calcium trisulfide in Aea2, orthorhombic by SOGGA → lowest optical-branch frequency at the BZ center (negative for an imaginary mode) -46.58 cm^-1
VRu2Si in P4/mmm, tetragonal by PET-OMAD-S (machine-learned potential) → lowest optical-branch frequency at the BZ center (negative for an imaginary mode) 155.4 cm^-1